First-principles data

Crystal; Method; Shortest B–Rh bond length between adsorbate and surface [Å]; Shortest C–Rh bond length between adsorbate and surface [Å]; B–C bond distance in the adsorbate [Å]
BC/Rh(211); rev-vdW-DF2; 2.05; 1.87; 1.48